Computed values

Calculations on LaPt2 (P6/mmm, no. 191) with r2SCAN yield an optical reflectivity R at 450 nm of 57 %, an optical reflectivity R at 550 nm of 53 %, an optical reflectivity R at 633 nm of 50 % and an optical reflectivity R at 650 nm of 49 %.
With r2SCAN, we obtain for Ac4Mg3Cd (P4/mmm) an optical reflectivity R at 450 nm of 64 %, an optical reflectivity R at 550 nm of 63 %, an optical reflectivity R at 633 nm of 63 % and an optical reflectivity R at 650 nm of 63 %.